When the reaction [C4H9S]* + Hf(NEtMe)4 → NEtMe* + [C4H9S]Hf(NEtMe)3 (Hf(NEtMe)4 = tetrakis(ethylmethylamido)hafnium) at a full inhibitor layer of butanethiol (bound by BuSH + OH* → C4H9S* + H2O; 3.3 per nm²), less one molecule per cell, on a-HfO₂ with an OH site density of 6.7 sites/nm² (1.19 nm² supercell) is calculated with rev-vdW-DF2//r²SCAN+rVV10 (remark: not checked against measurements; one patch of a glass that a learned potential made; the separated products may be too high), the reaction energy between isolated reactants and isolated products is 1.27 eV.
When the reaction Hf(NMe2)4 → Hf(NMe2)3* + NMe2* (Hf(NMe2)4 = tetrakis(dimethylamido)hafnium) at a full inhibitor layer of benzotriazole (bound by benzotriazole → C6H5N3*; 1.9 per nm²) on Ru(0001) (clean surface) (1.57 nm² supercell) is calculated with rev-vdW-DF2//r²SCAN+rVV10 (remark: not checked against measurements), the reaction energy to the adsorbed products, relative to the separated reactants is -1.19 eV.